When a vacancy of C next to interstitial H in 3C-SiC (F-43m) (3C polytype, charge 0, spin 1/2, about C2v symmetry, nucleus: Si with 3 C at 1.88 to 1.97 Å, 3.18 Å from the atom with the most spin, mean of 2 alike) is calculated with DFT-HSE06 (remark: the isotropic part lacks core polarization), the isotropic ²⁹Si hyperfine coupling a is 8.89 MHz and the axial ²⁹Si hyperfine coupling b (A∥ = a + 2b) is 1.15 MHz.

When Mg_Si in beta-N4Si3 (P63/m, hexagonal) (charge -1, spin 1/2, about Cs symmetry, nucleus: Si with 4 N at 1.72 to 1.74 Å, 1.74 Å from the atom with the most spin, mean of 2 alike) is calculated with r2SCAN on HSE06 geometries (remark: the isotropic part lacks core polarization), the isotropic ²⁹Si hyperfine coupling a is 27.6 MHz and the axial ²⁹Si hyperfine coupling b (A∥ = a + 2b) is 0.32 MHz.

We ran DFT-HSE06 on Fe_i in quartz (O2Si) (P3221, trigonal) (charge +1, spin 3/2, about C2 symmetry, nucleus: Si with 4 O at 1.60 to 1.65 Å, 3.25 Å from the atom with the most spin, mean of 2 alike) (remark: the isotropic part lacks core polarization) and found that its isotropic ²⁹Si hyperfine coupling a is -0.27 MHz and its axial ²⁹Si hyperfine coupling b (A∥ = a + 2b) is -0.44 MHz.

We ran r2SCAN on HSE06 geometries on interstitial Ca in diamond cubic Si (Fd-3m) (charge +1, spin 1/2, about C3v symmetry, nucleus: Si with 4 Si at 2.35 to 2.36 Å, 5.98 Å from the atom with the most spin, mean of 3 alike) (remark: probably depends on the cell's size; the isotropic part lacks core polarization) and found that its isotropic ²⁹Si hyperfine coupling a is -23.8 MHz and its axial ²⁹Si hyperfine coupling b (A∥ = a + 2b) is -0.41 MHz.

We ran r2SCAN on HSE06 geometries on the V_N–V_Si pair in sinoite (N2OSi2) (charge 0, spin 1/2, about C1 symmetry, nucleus: Si with 1 O at 1.62 Å and 3 N at 1.72 to 1.74 Å, 4.26 Å from the atom with the most spin) (remark: the isotropic part lacks core polarization) and found that its isotropic ²⁹Si hyperfine coupling a is 2.26 MHz and its axial ²⁹Si hyperfine coupling b (A∥ = a + 2b) is -0.16 MHz.